{"compound": "layer of atomic H on the ferromagnetic Co(0001) surface", "system": "H coverage of 10.5 atoms/nm²", "method": "rev-vdW-DF2", "remark": "this method missed its lab check on pure metals", "mean adsorption energy per H atom (H taken from gaseous ½ H2, negative if exothermic) [eV]": -0.51}